Calculated properties

FeSi-type RuSi (P213), interstitial Au by r²SCAN -> Bader charge of the Au atom in charge state +1 -1.70 e, Bader charge of the Au atom in charge state 0 -1.82 e, Bader charge of the Au atom in charge state -1 -1.75 e
wurtzite beryllium monoxide (No. 186), gold interstitial defect (Auᵢ) by r²SCAN (remark: the guest may have taken a host atom's site) -> Bader charge of the Au atom in charge state -1 -0.96 e